With HSE06+SOC, we obtain for Ca₄AsNSe (I4mm, No. 107) an intrinsic carrier conc. (T = 900 K) of 8.4e+14 cm⁻³.

With r²SCAN+SOC, we obtain for Y₂ZnSe₄ spinel (remark: The undoped crystal's own electrons and holes change the coefficient by 10 μV/K or more up to 10¹⁸ per cm³ at 600 K and up to 10¹⁹ at 900 K, and the second set's often at heavier doping and lower temperature too. Those values, of which some even have their sign reversed, hang on the gap, and on giving electrons and holes the same relaxation time. r2SCAN usually makes a gap too narrow. HSE06 gives these bands a gap of 0.91 eV) an intrinsic carrier conc. (T = 300 K) of 4.4e+14 cm⁻³, an intrinsic carrier conc. (T = 600 K) of 1.8e+17 cm⁻³ and an intrinsic carrier conc. (T = 900 K) of 1.9e+18 cm⁻³.

Calculations on α-Sn with r²SCAN+SOC (remark: The undoped crystal's own electrons and holes change the coefficient by 10 μV/K or more up to 10¹⁹ per cm³ at 300 K, up to 10²⁰ at 600 K and up to 10²⁰ at 900 K, and the second set's often at heavier doping and lower temperature too. Those values, of which some even have their sign reversed, hang on the overlap, and on giving electrons and holes the same relaxation time. r2SCAN can close a real gap. HSE06 gives these bands no gap) yield an intrinsic carrier conc. (T = 300 K) of 2.6e+19 cm⁻³, an intrinsic carrier conc. (T = 600 K) of 3.9e+19 cm⁻³ and an intrinsic carrier conc. (T = 900 K) of 5.9e+19 cm⁻³.

With r²SCAN+SOC, we obtain for Li₂AuIn (F-43m, No. 216) (remark: The undoped crystal's own electrons and holes change the coefficient by 10 μV/K or more up to 10²⁰ per cm³ at 300 K, up to 10²¹ at 600 K and up to 10²¹ at 900 K, and the second set's often at heavier doping and lower temperature too. Those values, of which some even have their sign reversed, hang on the overlap, and on giving electrons and holes the same relaxation time. r2SCAN can close a real gap. HSE06 gives these bands no gap) an intrinsic carrier conc. (T = 300 K) of 1.1e+22 cm⁻³, an intrinsic carrier conc. (T = 600 K) of 1.1e+22 cm⁻³ and an intrinsic carrier conc. (T = 900 K) of 1.1e+22 cm⁻³.

With HSE, we obtain for DyIrSi₃ (I4mm, No. 107) an intrinsic carrier conc. (T = 300 K) of 3.5e+21 cm⁻³, an intrinsic carrier conc. (T = 600 K) of 3.5e+21 cm⁻³ and an intrinsic carrier conc. (T = 900 K) of 3.5e+21 cm⁻³.

With r²SCAN+SOC, we obtain for ZnScRhO₄ (Imma, No. 74) (remark: The undoped crystal's own electrons and holes change the coefficient by 10 μV/K or more up to 10¹⁸ per cm³ at 900 K, and the second set's often at heavier doping and lower temperature too. Those values hang on the gap, and on giving electrons and holes the same relaxation time. r2SCAN usually makes a gap too narrow. HSE06 gives these bands a gap of 2.66 eV) an intrinsic carrier conc. (T = 600 K) of 1.3e+15 cm⁻³ and an intrinsic carrier conc. (T = 900 K) of 1.2e+17 cm⁻³.

With HSE06+SOC, we obtain for Bi₃InSn₂Se₈ (C2/m, No. 12) an intrinsic carrier conc. (T = 300 K) of 1.5e+18 cm⁻³, an intrinsic carrier conc. (T = 600 K) of 1.2e+19 cm⁻³ and an intrinsic carrier conc. (T = 900 K) of 3e+19 cm⁻³.

Calculations on ordered Mg₀.₅Hg₀.₅S (R3m, No. 160) with HSE06+SOC yield an intrinsic carrier conc. (T = 900 K) of 1.2e+15 cm⁻³.

With HSE06+SOC, we obtain for LiBeSb (P63mc) an intrinsic carrier conc. (T = 600 K) of 8.7e+14 cm⁻³ and an intrinsic carrier conc. (T = 900 K) of 6.8e+16 cm⁻³.

With r²SCAN+SOC, we obtain for Sr₃Al₂As₄ (C2/c, No. 15) an intrinsic carrier conc. (T = 900 K) of 7.6e+15 cm⁻³.

Calculations on CaGa2 (P63/mmc) with r²SCAN+SOC (remark: The undoped crystal's own electrons and holes change the coefficient by 10 μV/K or more up to 10²⁰ per cm³ at 300 K, up to 10²⁰ at 600 K and up to 10²¹ at 900 K, and the second set's often at heavier doping and lower temperature too. Those values, of which some even have their sign reversed, hang on the overlap, and on giving electrons and holes the same relaxation time. r2SCAN can close a real gap. HSE06 gives these bands no gap) yield an intrinsic carrier conc. (T = 300 K) of 3.5e+20 cm⁻³, an intrinsic carrier conc. (T = 600 K) of 3.8e+20 cm⁻³ and an intrinsic carrier conc. (T = 900 K) of 4.2e+20 cm⁻³.

Calculations on Ca₂Bi (I4/mmm, No. 139) with r²SCAN+SOC (remark: The undoped crystal's own electrons and holes change the coefficient by 10 μV/K or more up to 10¹⁹ per cm³ at 300 K, up to 10²⁰ at 600 K and up to 10²¹ at 900 K, and the second set's often at heavier doping and lower temperature too. Those values, of which some even have their sign reversed, hang on the gap, and on giving electrons and holes the same relaxation time. r2SCAN usually makes a gap too narrow. HSE06 gives these bands a gap of 0.44 eV) yield an intrinsic carrier conc. (T = 300 K) of 5.8e+18 cm⁻³, an intrinsic carrier conc. (T = 600 K) of 5.9e+19 cm⁻³ and an intrinsic carrier conc. (T = 900 K) of 1.6e+20 cm⁻³.

Calculations on Cu₂HgSiS₄ (I-42m, No. 121) with HSE06+SOC yield an intrinsic carrier conc. (T = 900 K) of 4e+15 cm⁻³.

With r²SCAN+SOC, we obtain for BaCu2F8 (C2) (remark: The undoped crystal's own electrons and holes change the coefficient by 10 μV/K or more up to 10¹⁹ per cm³ at 900 K, and the second set's often at heavier doping and lower temperature too. Those values hang on the gap, and on giving electrons and holes the same relaxation time. r2SCAN usually makes a gap too narrow. HSE06 gives these bands a gap of 3.42 eV; The holes are so heavy that they may hop rather than move in bands, which the calculation assumes) an intrinsic carrier conc. (T = 600 K) of 1.5e+16 cm⁻³ and an intrinsic carrier conc. (T = 900 K) of 1.3e+18 cm⁻³.

With HSE06+SOC, we obtain for In₂SeS₂ (P-3m1, No. 164) an intrinsic carrier conc. (T = 600 K) of 8.3e+15 cm⁻³ and an intrinsic carrier conc. (T = 900 K) of 4.2e+17 cm⁻³.

With HSE06+SOC, we obtain for Sn₃As₂S₆ (P-3, No. 147) an intrinsic carrier conc. (T = 600 K) of 3.8e+16 cm⁻³ and an intrinsic carrier conc. (T = 900 K) of 8.5e+17 cm⁻³.

Calculations on Cd₂Zn₂Te₃Se (C2, No. 5) with r²SCAN+SOC yield an intrinsic carrier conc. (T = 600 K) of 1.6e+14 cm⁻³ and an intrinsic carrier conc. (T = 900 K) of 1.4e+16 cm⁻³.

Calculations on La₂S₃ (Pnma, No. 62) with r²SCAN+SOC (remark: The undoped crystal's own electrons and holes change the coefficient by 10 μV/K or more up to 10¹⁸ per cm³ at 900 K, and the second set's often at heavier doping and lower temperature too. Those values hang on the gap, and on giving electrons and holes the same relaxation time. r2SCAN usually makes a gap too narrow. HSE06 gives these bands a gap of 1.68 eV) yield an intrinsic carrier conc. (T = 900 K) of 4.4e+16 cm⁻³.

With r²SCAN+SOC, we obtain for Cu₂HgGeTe₃S (Cm, No. 8) (remark: The undoped crystal's own electrons and holes change the coefficient by 10 μV/K or more up to 10²⁰ per cm³ at 300 K, up to 10²⁰ at 600 K and up to 10²⁰ at 900 K, and the second set's often at heavier doping and lower temperature too. Those values, of which some even have their sign reversed, hang on the overlap, and on giving electrons and holes the same relaxation time. r2SCAN can close a real gap. HSE06 gives these bands a gap of 0.27 eV) an intrinsic carrier conc. (T = 300 K) of 1.9e+19 cm⁻³, an intrinsic carrier conc. (T = 600 K) of 3.1e+19 cm⁻³ and an intrinsic carrier conc. (T = 900 K) of 5.3e+19 cm⁻³.

With r²SCAN+SOC, we obtain for AgCuO₂ (C2/m, No. 12) (remark: The undoped crystal's own electrons and holes change the coefficient by 10 μV/K or more up to 10²⁰ per cm³ at 300 K, up to 10²¹ at 600 K and up to 10²¹ at 900 K, and the second set's often at heavier doping and lower temperature too. Those values, of which some even have their sign reversed, hang on the overlap, and on giving electrons and holes the same relaxation time. r2SCAN can close a real gap. HSE06 gives these bands a gap of 0.83 eV) an intrinsic carrier conc. (T = 300 K) of 1.7e+20 cm⁻³, an intrinsic carrier conc. (T = 600 K) of 4.6e+20 cm⁻³ and an intrinsic carrier conc. (T = 900 K) of 8.2e+20 cm⁻³.

With HSE06+SOC, we obtain for CsAgCl₃ (I4/mmm, No. 139) an intrinsic carrier conc. (T = 300 K) of 6e+20 cm⁻³, an intrinsic carrier conc. (T = 600 K) of 6.2e+20 cm⁻³ and an intrinsic carrier conc. (T = 900 K) of 6.6e+20 cm⁻³.

With HSE06+SOC, we obtain for Cu2ZnSnTeSe3 (Cm) an intrinsic carrier conc. (T = 300 K) of 2.4e+14 cm⁻³, an intrinsic carrier conc. (T = 600 K) of 1.1e+17 cm⁻³ and an intrinsic carrier conc. (T = 900 K) of 1.4e+18 cm⁻³.

With r²SCAN+SOC, we obtain for alpha-Na₂PtO₃ an intrinsic carrier conc. (T = 900 K) of 8.3e+15 cm⁻³.

With r²SCAN+SOC, we obtain for chalcopyrite ZnSiSb₂ (remark: The undoped crystal's own electrons and holes change the coefficient by 10 μV/K or more up to 10¹⁹ per cm³ at 900 K, and the second set's often at heavier doping and lower temperature too. Those values hang on the gap, and on giving electrons and holes the same relaxation time. r2SCAN usually makes a gap too narrow. HSE06 gives these bands a gap of 1.02 eV) an intrinsic carrier conc. (T = 600 K) of 4.7e+16 cm⁻³ and an intrinsic carrier conc. (T = 900 K) of 9.9e+17 cm⁻³.

With HSE06+SOC, we obtain for TaSiAs (P4/nmm) an intrinsic carrier conc. (T = 300 K) of 6.1e+20 cm⁻³, an intrinsic carrier conc. (T = 600 K) of 7.3e+20 cm⁻³ and an intrinsic carrier conc. (T = 900 K) of 9.1e+20 cm⁻³.

Calculations on Y₃AlC₃ (Pmma, No. 51) with r²SCAN+SOC (remark: The undoped crystal's own electrons and holes change the coefficient by 10 μV/K or more up to 10²¹ per cm³ at 300 K, up to 10²¹ at 600 K and up to 10²¹ at 900 K, and the second set's often at heavier doping and lower temperature too. Those values, of which some even have their sign reversed, hang on the overlap, and on giving electrons and holes the same relaxation time. r2SCAN can close a real gap. HSE06 gives these bands no gap) yield an intrinsic carrier conc. (T = 300 K) of 3.2e+21 cm⁻³, an intrinsic carrier conc. (T = 600 K) of 3.2e+21 cm⁻³ and an intrinsic carrier conc. (T = 900 K) of 3.3e+21 cm⁻³.

With r²SCAN+SOC, we obtain for AgCuHgGeSe₄ (I-4, No. 82) (remark: The undoped crystal's own electrons and holes change the coefficient by 10 μV/K or more up to 10¹⁹ per cm³ at 300 K, up to 10²⁰ at 600 K and up to 10²⁰ at 900 K, and the second set's often at heavier doping and lower temperature too. Those values, of which some even have their sign reversed, hang on the gap, and on giving electrons and holes the same relaxation time. r2SCAN can close a real gap) an intrinsic carrier conc. (T = 300 K) of 2.2e+18 cm⁻³, an intrinsic carrier conc. (T = 600 K) of 8.6e+18 cm⁻³ and an intrinsic carrier conc. (T = 900 K) of 2.4e+19 cm⁻³.

With r²SCAN+SOC, we obtain for L12 ZrPt3 (Pm-3m) (remark: The undoped crystal's own electrons and holes change the coefficient by 10 μV/K or more up to 10²⁰ per cm³ at 300 K, up to 10²⁰ at 600 K and up to 10²⁰ at 900 K, and the second set's often at heavier doping and lower temperature too. Those values, of which some even have their sign reversed, hang on the overlap, and on giving electrons and holes the same relaxation time. HSE06 gives these bands no gap) an intrinsic carrier conc. (T = 300 K) of 5.4e+20 cm⁻³, an intrinsic carrier conc. (T = 600 K) of 5.7e+20 cm⁻³ and an intrinsic carrier conc. (T = 900 K) of 6.1e+20 cm⁻³.

With HSE06+SOC, we obtain for 2H-WSe2 (P63/mmc) an intrinsic carrier conc. (T = 900 K) of 2.6e+16 cm⁻³.

Calculations on Er₂MgGe₂ (P4/mbm, No. 127) with r²SCAN+SOC (remark: The undoped crystal's own electrons and holes change the coefficient by 10 μV/K or more up to 10²¹ per cm³ at 300 K, up to 10²¹ at 600 K and up to 10²¹ at 900 K, and the second set's often at heavier doping and lower temperature too. Those values hang on the overlap, and on giving electrons and holes the same relaxation time. r2SCAN can close a real gap. In the DFT code and without spin-orbit coupling, HSE06 gives these bands no gap) yield an intrinsic carrier conc. (T = 300 K) of 1e+21 cm⁻³, an intrinsic carrier conc. (T = 600 K) of 1.1e+21 cm⁻³ and an intrinsic carrier conc. (T = 900 K) of 1.2e+21 cm⁻³.

With HSE06+SOC, we obtain for HfTi₂Pt₄Sb₄ (I-42m, No. 121) an intrinsic carrier conc. (T = 900 K) of 7.3e+16 cm⁻³.

Calculations on Ag₃(SeO₄)F (P-43m, No. 215) with r²SCAN+SOC (remark: The undoped crystal's own electrons and holes change the coefficient by 10 μV/K or more up to 10¹⁸ per cm³ at 600 K and up to 10²⁰ at 900 K, and the second set's often at heavier doping and lower temperature too. Those values, of which some even have their sign reversed, hang on the gap, and on giving electrons and holes the same relaxation time. r2SCAN usually makes a gap too narrow. HSE06 gives these bands a gap of 1.97 eV) yield an intrinsic carrier conc. (T = 600 K) of 2.3e+17 cm⁻³ and an intrinsic carrier conc. (T = 900 K) of 3.8e+18 cm⁻³.